Calculated properties

When yttrium zinc arsenide (YZn3As3) in P63/mmc is calculated with DFT (r2SCAN), the hole effective mass mh* harmonically averaged over directions is 0.208 m₀.